First-principles data

1. Sr$_3$Sn$_2$As$_4$ (space group C2/c), 119Sn nuclear gamma resonance (NGR) spectrum: r2SCAN+rVV10 Sn Mössbauer shift δ (w.r.t. CaSnO$_3$ or SnO$_2$) 1.86 mm/s, quadrupole splitting ΔE$_Q$ of Sn -0.87 mm/s, principal EFG component V$_{zz}$ at the Sn site 9.87 ×10²¹ V/m², EFG asymmetry parameter η at the Sn site 0.64
2. Y4RuSe2 (space group Cmcm): r2SCAN+rVV10 Y 4d contribution to N(E$_F$) in states per eV per Y atom 0.70, Ru 4d contribution to N(E$_F$) in states per eV per Ru atom 0.57, Se 4p contribution to N(E$_F$) in states per eV per Se atom 0.066
3. V$_3$B$_2$ (space group P4/mbm): DFT (r2SCAN) occupation n_3d per V atom 3.9, E$_F$-referenced center of mass of the occupied V 3d partial DOS -1.99 eV, occupation n_2p per B atom 2.7, E$_F$-referenced center of mass of the occupied B 2p partial DOS -3.61 eV
4. MgInAl (space group C2/m): DFT (r2SCAN) mean atomic volume 21.2 Å3/atom